## free-standing Hf0.5Zr0.5O2 slab (parent phase: monoclinic P21/c, orientation: (011), cation layers: 3), Hf/Zr/Hf/Zr plane sequence, bare faces
one-shot HSE06 on r2SCAN+rVV10 orbitals and geometries results
remark: not checked against measurements; the k-mesh can miss a band edge
ionization energy of the surface with the higher vacuum level: 8.00 eV
ionisation energy I measured to the lower of the slab's two vacuum levels: 7.26 eV
EA (higher-vacuum-level surface): 3.04 eV
electron affinity of the surface with the lower vacuum level: 2.29 eV
computed Eg (counting any surface states): 4.97 eV

## freestanding HfO2 membrane with (100) faces and 6 cation layers, derived from the polar oIII polymorph (Pca2_1), ε_biaxial = -3%, bare slab, polar axis ∥ [001]
HSE06 on r2SCAN+rVV10 geometries results
remark: this method missed its lab check; the k-mesh can miss a band edge
E_vac − E_VBM(bulk) averaged over both surfaces: 8.93 eV

## unsupported 6-cation-layer ZrO2 (001) slab cleaved from the antipolar Pbca phase, Miller indices referred to a 10.1 × 5.3 × 5.1 Å cell, under +1.5% biaxial strain, clean surfaces
r2SCAN+rVV10 results
remark: not checked against measurements; the k-mesh can miss a band edge
mean IE of the two faces: 8.05 eV
electron affinity referenced to the mean vacuum level of the two surfaces: 4.04 eV
computed Eg (counting any surface states): 4.01 eV